Compound, Case, Method, Remark, Result
Si(001)-(2×1) with SB steps having rebonded edges and H passivation away from the reaction site, "reaction SiH4(g) → SiH3* + H* (dissociative adsorption) at the two atoms of the upper terrace's last dimer (bare Si and bare Si), 4.73 nm² surface cell", transition-state theory on rev-vdW-DF2//r2SCAN+rVV10, r2SCAN+rVV10 missed its lab check on barriers, "log10 of the rate of crossing the barrier in s⁻¹ (from the gas at 1 Torr, per free site, 400 °C) 2.0; log10 of the rate of crossing the barrier in s⁻¹ (from the gas at 1 Torr, per free site, 600 °C) 2.2; log10 of the rate of crossing the barrier in s⁻¹ (from the gas at 1 Torr, per free site, 800 °C) 2.4; log10 of the rate of crossing the barrier in s⁻¹ (from the gas at 1 Torr, per free site, 1000 °C) 2.6; log10 of the rate constant of crossing the barrier in s⁻¹ (from the adsorbed state, 400 °C) 8.9"
α-cristobalite SiO₂(101) surface with 4.9 single silanols/nm², "etch step (*O)3Si(OCH3) + HCl(g) → (*O)3SiCl + CH3OH(g) (HCl replacing OCH3), 1.63 nm² surface cell", transition-state theory on HSE06-D3(BJ)//r2SCAN+rVV10 with a ωB97M-V cluster correction, r2SCAN+rVV10 missed its lab check on barriers, "log10 of the rate of crossing the barrier in s⁻¹ (from the gas at 1 Torr, per free site, 25 °C) -13.4; log10 of the rate of crossing the barrier in s⁻¹ (from the gas at 1 Torr, per free site, 250 °C) -6.9; log10 of the rate of crossing the barrier in s⁻¹ (from the gas at 1 Torr, per free site, 600 °C) -3.5; log10 of the rate constant of crossing the barrier in s⁻¹ (from the adsorbed state, 25 °C) -9.3; log10 of the rate constant of crossing the barrier in s⁻¹ (from the adsorbed state, 250 °C) -0.1; log10 of the rate constant of crossing the barrier in s⁻¹ (from the adsorbed state, 600 °C) 4.7"